{"formula": "an isolated pair of neutral Nb and La atoms", "case": "lowest electronic state found, classical scattering by the repulsive part of the potential, by centre-of-mass energy", "xc": "scalar-relativistic PBE0", "remark": "not checked against measurements", "transport cross-section σtr at E = 100 eV [Å²]": 5.36, "transport cross-section σtr at E = 300 eV [Å²]": 3.49, "transport cross-section σtr at E = 1000 eV [Å²]": 1.93, "transport cross-section σtr at E = 3000 eV [Å²]": 1.05}
{"formula": "cubic Rh", "sg": "#225", "case": "under (110)[001] shear, all other stress components relaxed", "xc": "GGA-PBEsol", "remark": "the same calculation in r2SCAN missed its lab check; in r2SCAN an instability sets in before the peak", "ideal shear strength (first maximum of the true stress) [GPa]": 36.1}